{"formula": "ternary skutterudite Ge3Ir2S3", "sg": "R-3", "xc": "r2SCAN+rVV10", "ΔE_f [eV per atom]": -0.59}
{"formula": "LaAg6Cd5", "sg": "I4_1/a, No. 88", "xc": "r2SCAN", "ΔE_f [eV per atom]": -0.15}
{"formula": "ScAsSe", "sg": "P4/nmm, No. 129", "xc": "r2SCAN", "ΔE_f [eV per atom]": -1.39}
{"formula": "CaHfSi2O7", "sg": "C2, No. 5", "xc": "r2SCAN", "ΔE_f [eV per atom]": -3.37}
{"formula": "La3In2Ga3O12", "sg": "Ia-3d, No. 230", "xc": "HSE06", "ΔE_f [eV per atom]": -2.55}
{"formula": "Sr11GaSb9", "sg": "Iba2, No. 45", "xc": "r2SCAN+rVV10", "ΔE_f [eV per atom]": -1.22}
{"formula": "SiC", "sg": "Cmc21", "xc": "r2SCAN", "ΔE_f [eV per atom]": -0.27, "experiment": "SiC (β, cubic, F-43m): formation enthalpy = -65.3 kJ/mol (298 K)"}
{"formula": "CuAu-ordered GaSb0.5As0.5", "sg": "P-4m2, No. 115", "xc": "r2SCAN+rVV10", "ΔE_f [eV per atom]": -0.29}
{"formula": "TiNF", "sg": "Pmn2_1, No. 31", "case": "NSP calculation", "xc": "r2SCAN", "ΔE_f [eV per atom]": -2.45}
{"formula": "HfAlAs", "sg": "P4/nmm, No. 129", "xc": "PBEsol", "ΔE_f [eV per atom]": -0.56}
{"formula": "LiFe3AlSi3N8", "sg": "P-4, No. 81", "xc": "r2SCAN", "ΔE_f [eV per atom]": -0.84}
{"formula": "zinc-blende GaAs", "sg": "F-43m, No. 216", "xc": "HSE06+D3", "ΔE_f [eV per atom]": -0.42, "experiment": "formation enthalpy = -71 kJ/mol"}